First-principles data

Q: What does r2SCAN+rVV10 give for KAg$_2$SbBr$_8$ (P-1)?
A: The Fermi-level DOS including spin-orbit effects is 0.32 per eV per atom.

Q: What does DFT-r2SCAN give for LaPdAuSn$_2$ (I-4m2)?
A: The Fermi-level DOS including spin-orbit effects is 0.38 per eV per atom.

Task: estimate the r2SCAN+rVV10 result for In$_2$CrTe$_4$ (P-3m1).
Answer: Fermi-level DOS including spin-orbit effects 0.32 per eV per atom

Task: estimate the DFT-r2SCAN result for Hf2Co2Ir2InGa (P-4m2).
Answer: Fermi-level DOS including spin-orbit effects 0.28 per eV per atom

Task: estimate the DFT-r2SCAN result for Hf$_4$RhAu (P4/mmm).
Answer: Fermi-level DOS including spin-orbit effects 0.51 per eV per atom

Task: estimate the DFT-r2SCAN result for PtAu$_3$ (C2/m).
Answer: Fermi-level DOS including spin-orbit effects 0.40 per eV per atom

Task: estimate the DFT-r2SCAN result for Ti$_2$WPd (P4/mmm).
Answer: Fermi-level DOS including spin-orbit effects 0.65 per eV per atom

Task: estimate the DFT-r2SCAN result for NbVFe$_2$Sb$_2$ (Pm).
Answer: Fermi-level DOS including spin-orbit effects 0.011 per eV per atom

Q: What does DFT-r2SCAN give for Y$_2$AuZn$_3$Al$_4$ (P-4m2)?
A: The Fermi-level DOS including spin-orbit effects is 0.31 per eV per atom.

Task: estimate the DFT-r2SCAN result for TiNiPt$_2$ (P4/mmm).
Answer: Fermi-level DOS including spin-orbit effects 0.14 per eV per atom and cohesion energy calculated with SO coupling 5.69 eV per atom

Q: What does DFT-r2SCAN give for HfSe (P6$_3$/mmc)?
A: The Fermi-level DOS including spin-orbit effects is 0.26 per eV per atom.

Q: What does DFT-r2SCAN give for WMo$_2$NiB$_3$ (Cmcm)?
A: The Fermi-level DOS including spin-orbit effects is 0.33 per eV per atom.

Task: estimate the DFT-r2SCAN result for ordered Sr$_{0.5}$Ca$_{0.5}$Ir$_2$ (F-43m).
Answer: Fermi-level DOS including spin-orbit effects 0.91 per eV per atom

Q: What does DFT-r2SCAN give for HfRhGa$_2$ (Cmcm)?
A: The Fermi-level DOS including spin-orbit effects is 0.39 per eV per atom.

Task: estimate the DFT-r2SCAN result for BaAu$_3$Ge (P4/nmm).
Answer: Fermi-level DOS including spin-orbit effects 0.48 per eV per atom

Task: estimate the DFT-r2SCAN result for NbVWMo$_3$ (P2$_1$/m).
Answer: Fermi-level DOS including spin-orbit effects 0.50 per eV per atom

Q: What does DFT-r2SCAN give for RhPt4In (C2/m)?
A: The Fermi-level DOS including spin-orbit effects is 1.05 per eV per atom.

Q: What does DFT-r2SCAN give for NiPt$_2$Zn (Cmmm)?
A: The Fermi-level DOS including spin-orbit effects is 0.58 per eV per atom and the cohesion energy calculated with SO coupling is 4.44 eV per atom.

Q: What does DFT-r2SCAN give for La$_2$Y$_2$Au$_3$ (I2$_1$3)?
A: The Fermi-level DOS including spin-orbit effects is 1.09 per eV per atom.

Task: estimate the DFT-r2SCAN result for Y$_2$CoIr$_3$Ge$_4$ (P-4m2).
Answer: Fermi-level DOS including spin-orbit effects 0.54 per eV per atom

Task: estimate the DFT-r2SCAN result for Sc$_2$Cu$_2$Sn (Cmmm).
Answer: Fermi-level DOS including spin-orbit effects 0.80 per eV per atom

Task: estimate the DFT-r2SCAN result for Ce$_2$UN$_3$ (Immm).
Answer: Fermi-level DOS including spin-orbit effects 0.63 per eV per atom

Q: What does DFT-r2SCAN give for Hf$_2$ZrIr (Cmcm)?
A: The Fermi-level DOS including spin-orbit effects is 1.22 per eV per atom and the cohesion energy calculated with SO coupling is 6.55 eV per atom.

Q: What does DFT-r2SCAN give for Mg$_3$Pt$_4$B$_3$ (I-43d)?
A: The Fermi-level DOS including spin-orbit effects is 0.13 per eV per atom and the cohesion energy calculated with SO coupling is 4.98 eV per atom.

Q: What does DFT-r2SCAN give for LaIr$_4$Ge$_6$ (I-42m)?
A: The Fermi-level DOS including spin-orbit effects is 0.21 per eV per atom.

Task: estimate the DFT-r2SCAN result for CaScAu$_4$ (P4/mmm).
Answer: Fermi-level DOS including spin-orbit effects 0.46 per eV per atom

Task: estimate the DFT-r2SCAN result for Ta2Ru3Pd3 (Pmmm).
Answer: Fermi-level DOS including spin-orbit effects 0.62 per eV per atom

Q: What does DFT-r2SCAN give for MgRu$_2$Sn (P4/mmm)?
A: The Fermi-level DOS including spin-orbit effects is 0.96 per eV per atom.

Task: estimate the DFT-r2SCAN result for MnCu$_6$Au$_2$ (C2/m).
Answer: Fermi-level DOS including spin-orbit effects 0.33 per eV per atom

Q: What does DFT-r2SCAN give for IrPd2Al4 (Cmmm)?
A: The Fermi-level DOS including spin-orbit effects is 0.28 per eV per atom.

Q: What does DFT-r2SCAN give for La$_5$Pt$_6$ (Cmmm)?
A: The Fermi-level DOS including spin-orbit effects is 0.63 per eV per atom and the cohesion energy calculated with SO coupling is 5.75 eV per atom.

Task: estimate the DFT-r2SCAN result for Hf2CTe (R3m).
Answer: Fermi-level DOS including spin-orbit effects 0.16 per eV per atom